Calculated properties

With DFT (PBEsol), we obtain for the band of the antisymmetric stretch of H bonded to Mo and Si (mixed with the symmetric stretch of H bonded to Mo and Si; one mode per cell) at the reacting site after the step SiH2Cl* → SiH2* + Cl* (earlier: SiH2Cl2 dissociates at its bond to Cl) on bare Mo(110) (1.1 nm² cell) (remark: such values missed their lab check in r2SCAN+rVV10; the product may have lower forms) a harmonic vibrational frequency of 1020 1/cm. With rev-vdW-DF2, we obtain for the band of the antisymmetric Hf-Cl stretch of Cl bonded to Hf (one mode per cell) at the reacting site after the step Sn-O-H* + HfCl4 → Sn-O-HfCl3* + HCl (earlier: SnCl4 binds at O-H and loses Cl as HCl, then H2O replaces the grafted group's Cl with OH, releasing HCl (three times)) on SiO2(101) (α-cristobalite, 4.9 single silanols/nm²) (simulation cell of 1.6 nm²) (remark: such values missed their lab check in r2SCAN+rVV10; the product may have lower forms; less sure, as it couples to atoms that were held) a harmonic vibrational frequency of 310 1/cm. Calculations on the band of the rock of CH3 bonded to N (the 4th highest in wavenumber of 4 such; 5 modes per cell) at the reacting site after the step N-H* + Hf(NMe2)4 → N-Hf(NMe2)3* + HNMe2 on amorphous Si3N4 at surface coverages of 4.3 nm⁻² for NH2 and 4.3 nm⁻² for NH (simulation cell of 1.2 nm²) with DFT (PBEsol) (remark: such values missed their lab check in r2SCAN+rVV10; one small patch, and a learned potential made the glass; the product may have lower forms) yield an intensity-weighted centroid of the harmonic frequencies of 1042 1/cm. Calculations on the band of the skeletal bend at CH bonded to two C (mixed with the C-C stretch of CH bonded to two C; C-N stretch of NH bonded to C and Hf; the highest in wavenumber of 3 such; one mode per cell) at the reacting site after the step OH* + aniline → NHPh* + H2O on hydroxylated (-111)-oriented monoclinic HfO2 surface with 2.3 × 10¹⁴ terminal and 2.3 × 10¹⁴ bridging OH per cm² (simulation cell of 1.3 nm²) with r2SCAN+rVV10 (remark: such values missed their lab check in r2SCAN+rVV10; the product may have lower forms) yield a harmonic vibrational frequency of 850 1/cm. With r2SCAN+rVV10, we obtain for the band of the rock of CH3 bonded to N (mixed with the bend of OH bonded to two Al; antisymmetric N-C stretch of CH3 bonded to N; the 2nd highest in wavenumber of 3 such; 2 modes per cell) at the reacting site after the step O-H* + SiMe2(NMe2)2 → O-SiMe2(NMe2)* + HNMe2 on hydroxylated α-Al2O3(0001) surface with 15.3 bridging OH groups per nm² (simulation cell of 1.4 nm²) (remark: such values missed their lab check in r2SCAN+rVV10; the product may have lower forms) an intensity-weighted centroid of the harmonic frequencies of 1174 1/cm and a harmonic wavenumber after deuteration (H → D) of 908 1/cm. With r2SCAN+rVV10, we obtain for the band of the Mo-O stretch of OH bonded to Mo (mixed with the bend of OH bonded to Ga; Mo-O stretch of O bonded to Ga and Mo; one mode per cell) at the reacting site after the step O-MoO2Cl* + H2O → O-MoO2(OH)* + HCl (earlier: MoO2Cl2 binds at O-H and loses Cl as HCl) on amorphous InGaZnO4 with 6.9 OH per nm² (1.2 nm² cell) (remark: such values missed their lab check in r2SCAN+rVV10; one small patch, and a learned potential made the glass; the product may have lower forms) a harmonic vibrational frequency of 814 1/cm. Calculations on the band of the rock of CH3 bonded to Ir (2 modes per cell) at the reacting site after the step Pt(MeCp)Me3 → Pt(MeCp)Me2* + Me* on clean Ir(111) (simulation cell of 1.0 nm²) with rev-vdW-DF2 (remark: such values missed their lab check in r2SCAN+rVV10; other bonds also changed, which the equation doesn't show; the product may have lower forms) yield an intensity-weighted centroid of the harmonic frequencies of 743 1/cm. With RPBE at r2SCAN's lattice, we obtain for P(N)-Be(Ga) in gallium nitride (GaN) (charge 0, Cs symmetry, local vibrational mode: the 3rd highest of 6, mostly of atoms other than the defect's Be, in a phonon gap) (remark: its lab check passed, but had no case like this) a harmonic frequency of 438 1/cm.